DFT results

## K1 La1 O6 Zr2 in #25
GGA-PBE results
remark: doubtful
directional harmonic mean hole mass ⟨1/mh*⟩⁻¹: 1.971 mₑ

## cadmium monoxide in #225, at 12 GPa
GGA-PBEsol results
calculated energy band gap: 0.00 eV
measured: CdO (Fm-3m) at ambient pressure: optical gap = 2.5 eV (direct)

## C1 Ru4 Si3 in #146
MACE-MPA-0 (machine-learned potential) results
remark: without LO-TO splitting
ω_max(Γ): 523 cm^-1

## Cu1 F2 H2 Lu1 in #160
PBE+D3(BJ) results
formation energy from the elements: -1.44 eV atom⁻¹

## scandium orthotantalate in #119
GGA-PBE results
remark: without LO-TO splitting
ω_max(Γ): 666 cm^-1

## Co1 Ga4 Th1 in #63, -4.5% uniaxial strain parallel to [001]
GGA-PBEsol results
strain energy: 13.38 meV atom⁻¹
uniaxial stress (tension positive): -5.819 GPa

## barium metatitanate in #221, constrained to the PbTiO3 lattice
GGA-PBEsol results
polycrystalline shear modulus in the Voigt-Reuss-Hill approximation: 130.4 GPa
VRH Young's modulus: 324.7 GPa
elastic stiffness coefficient c11: 378.7 GPa
elastic stiffness coefficient c12: 129.5 GPa
elastic stiffness coefficient c44: 134.3 GPa
measured: unstrained BaTiO3 (cubic, Pm-3m): Young's modulus = 120 GPa (ceramic, above Tc), C11 = 214 GPa, C12 = 140 GPa, C44 = 119 GPa; unstrained BaTiO3 (tetragonal, P4mm): shear modulus = 67 GPa (293 K, polycrystal average from single-crystal data)

## Bi1 Sb3 Te6 in #8
MACE-MPA-0+D3(BJ) (machine-learned potential) results
formation energy from the elements: -0.17 eV atom⁻¹